First-principles data

crystal	system	functional	remark	result
the transition state for diffusion of O into the Mo/Si-terminated tetragonal MoSi2(110) surface	1.9 O atoms/nm², between its most stable site up to 2.15 Å deep and that 2.15 to 4.3 Å deep	rev-vdW-DF2	-	vibrational wavenumber of O in the frozen host (lower of two modes normal to the path) 318 cm-1; upper transverse-mode frequency of oxygen in the rigid-lattice approximation 597 cm-1
the transition state for diffusion of O into the Si-terminated ZrSi2(021) surface	axes c < a < b, the most weakly bound atom of an adsorbed layer of 9.8 O atoms/nm² (6 per cell), with the others left on the surface, between its most stable site up to 2.58 Å deep and that 2.58 to 5.16 Å deep	rev-vdW-DF2	-	vibrational wavenumber of O in the frozen host (lower of two modes normal to the path) 362 cm-1; upper transverse-mode frequency of oxygen in the rigid-lattice approximation 533 cm-1
O_ad on RhAl(110) (mixed Al/Rh termination)	oxygen coverage of 1.3 nm⁻², most stable position	rev-vdW-DF2	-	lowest of the three O normal-mode frequencies in a rigid host 158 cm-1; intermediate frequency among the three frozen-host vibrational modes of the oxygen atom 441 cm-1; O vibrational frequency (highest of three modes, frozen lattice) 529 cm-1
an extra O atom in amorphous Ti47N33O20	in one cell, at the highest saddle of the easiest endless path, with nearby atoms Ti 1.93, Ti 2.00, Ti 2.08, Ti 2.15 Å away	DFT (r2SCAN)	a learned potential made the glass; no mode is imaginary here, as the unstable one also moves the host	lowest of the three normal-mode frequencies of oxygen in a rigid host 341 cm-1; partial-Hessian vibrational frequency (only the O atom displaced, middle of three modes) 465 cm-1; O vibrational frequency (frozen host, highest of three modes) 530 cm-1
subsurface O interstitial in TiSi(210) (Si/Ti termination)	axes b < c < a, the most weakly bound atom of an adsorbed layer of 10.3 O atoms/nm² (10 per cell), with the others left on the surface, most stable site 2.15 to 4.3 Å deep	rev-vdW-DF2	-	lowest of the three O normal-mode frequencies in a rigid host 294 cm-1; intermediate frequency among the three frozen-host vibrational modes of the oxygen atom 360 cm-1; O vibrational frequency (highest of three modes, frozen lattice) 518 cm-1
subsurface O interstitial in NiSi(010) (Ni/Si termination)	b < a < c, O adlayer at 5.2 nm⁻² (3/cell), most weakly held adatom, most stable subsurface site (≤ 2.15 Å), coadsorbed atoms left on the surface	rev-vdW-DF2	a whole plane shifted sideways, so it may depend on the slab's size; metastable, as a structure with a displaced host atom lies lower	lowest of the three O normal-mode frequencies in a rigid host 358 cm-1; intermediate frequency among the three frozen-host vibrational modes of the oxygen atom 399 cm-1; O vibrational frequency (highest of three modes, frozen lattice) 630 cm-1